Calculated properties

| crystal | space group | case | functional | remark | result |
|---|---|---|---|---|---|
| CoNiB2 | Amm2 | - | HSE12s | without LO-TO splitting | highest phonon wavenumber at q = 0 (without LO–TO splitting) 781 1/cm |
| Fe5Ga | C2/m | - | PET-OMat-S (machine-learned potential) | - | bulk modulus K 138 GPa |
| Ag5Cu | P4/mmm | - | LAK | - | density of states N(E) averaged over approximately EF ± 0.2 eV 0.270 states/eV per atom |
| AgIn4AlSe8 | P-42m | - | DFT-r2SCAN | - | volume per atom 28.5 Å³ per atom |
| Ba2LaNbO6 | C2/m | -2% uniaxial strain along [100] | DFT-r2SCAN | - | frequency of the lowest Γ-point optical mode (negative values denote imaginary frequencies) 65.39 1/cm |
| Mg4PtAu3Ga2 | C2 | - | DFT-PBEsol | - | bulk modulus K 92 GPa |
| Sr2AsCl | R-3m | - | DFT (LDA) | - | heat of formation -1.79 eV/atom |
| Ti3TaAl2C2 | P3m1 | - | DFT-r2SCAN | - | volume per atom 13.9 Å³ per atom |